According to r2SCAN+rVV10, C₉H₂₀Cl₄N₄O₂Si [P2₁] has a formation energy per atom of -0.28 eV per atom. According to r²SCAN, InRhEr [P6̄2m] has a spectral reflectance R(λ) at 450 nm of 54 %, a spectral reflectance R(λ) at 550 nm of 45 %, a spectral reflectance R(λ) at 633 nm of 48 % and a spectral reflectance R(λ) at 650 nm of 49 %. At the r²SCAN level, KCs₃As₂O₅ [Cm] shows an electron effective mass m* of 1.10 mₑ. According to HSE06, C15H20BrNO3 [P21] has a theoretical band gap of 4.61 eV. According to r²SCAN, La3IrGa3Sn2 [P-62m] has a volume-normalized absorption cross section of a small nanosphere in water (400–700 nm) of 11 μm²/μm³ and a volume-normalized absorption cross section of a small nanosphere in water (700–1350 nm) of 3.9 μm²/μm³. At the r²SCAN level, GaNiSc [C2/m] shows a formation energy per atom of -0.63 eV per atom. According to r²SCAN, AuRuNb₂ [P4/mmm] (remark: metallic, and in good metals electrons carry most of the heat) has a Pugh's ratio B/G of 2.35, a longitudinal elastic wave velocity (vl) of 5.37 km/s, a shear wave velocity of 2.80 km/s, a mean sound speed of 3.13 km/s, a TD of 368 K and a κ_min of 0.95 W/m-K. According to r2SCAN+rVV10, La₆As₃Te₂Se [C2/m] has a spectral width of the hyperbolic regime of 0.00 eV and an average interband ε₂ between 800 and 2500 nm of 3.7. At the r²SCAN level, BiCu₂Pd₉ [P4/mmm] shows a volume-normalized absorption cross section of a small nanosphere in water (400–700 nm) of 16 μm²/μm³ and a volume-normalized absorption cross section of a small nanosphere in water (700–1350 nm) of 3.4 μm²/μm³. According to r²SCAN, Ga₄Ir₃Sr [P4/mmm] has a magnitude of CQ(Ga) of 3.67 MHz and a Ga NQR frequency ν_NQR (highest line) of 1.85 MHz. At the r²SCAN level, Ti2Ru5AlB2 [P4/mbm] shows a B0 of 257 GPa. At the r²SCAN level, Sr3IrAu [C2/m] shows an Ir 5d PDOS per atom integrated over occupied states of 8.4, an occupied Ir 5d band center relative to the Fermi level of -2.70 eV, an Au 5d PDOS per atom integrated over occupied states of 9.9 and an occupied Au 5d band center relative to the Fermi level of -4.55 eV. According to r²SCAN, NbZrSrBaO₆ [F4̄3m] has a principal EFG component Vzz at the Ba site of 0.00 ×10²¹ V/m², a principal EFG component Vzz at the Sr site of 0.00 ×10²¹ V/m², a principal EFG component Vzz at the Zr site of 0.00 ×10²¹ V/m², a principal EFG component Vzz at the Nb site of 0.00 ×10²¹ V/m², a principal EFG component Vzz at the O site of 1.04 ×10²¹ V/m² and a η of the EFG at O of 0.51. According to r²SCAN, Al₅CoCr [P4/mmm] has an optical dielectric constant (real part, 633 nm) of 2.1 and an Im(ε) at 633 nm of 18. According to r2SCAN+rVV10, C₆N₂Se₂S₂Cl₂ [P2₁/c] has a B0 of 20 GPa. At the r²SCAN level, ZnCuSc₂ [Cmcm] shows a C44 of 42.8 GPa, a C55 of 60.7 GPa and a C66 of 39.8 GPa.